Calculations on a two-dimensional structure of PbAt$_{2}$ (space group R$\bar{3}$m, #166) (2-layer-thick film) with r²SCAN+rVV10 yield a mean nearest-neighbor separation of 3.317 angstrom, a height difference Δz between the highest and lowest atoms of 11.32 angstrom and a mean interlayer distance of 7.365 angstrom.
With HSE, we obtain for the orthorhombic calcium zirconate(001) surface (space group Pnma, #62) (8.3 Å thin film) a mean nearest-neighbor separation of 2.081 angstrom, a slab thickness between the outermost nuclei of 7.254 angstrom and a min. internuclear distance of 1.925 angstrom.